Computed values

layer of atomic N on the Si-terminated C54-TiSi2(111) surface, axes a < b < c, 4.4 N atoms/nm² by RPBE on rescaled rev-vdW-DF2 geometries (remark: the same calculation in rev-vdW-DF2 missed its lab check on pure metals; the clean surface is partly reconstructed) => mean adsorption energy per N atom (N taken from gaseous NH3 minus 3/2 H2, negative if exothermic) -0.07 eV